{"formula": "Cs2RbSr2Br7", "sg": "I4/mmm, no. 139", "xc": "r2SCAN+rVV10", "effective mass of electrons [m0]": 0.40}
{"formula": "TiFeRuGe", "sg": "F-43m, no. 216", "xc": "DFT-r2SCAN", "calculated smallest direct band-gap energy E_g,dir [eV]": 0.45}
{"formula": "LiSr2GeH", "sg": "P21/m, no. 11", "xc": "DFT-HSE06", "calculated E_gap [eV]": 1.08}
{"formula": "AgTe5", "sg": "Cm, no. 8", "xc": "r2SCAN+rVV10", "ρλ along the worst axis [×10⁻¹⁶ Ω m²]": 125}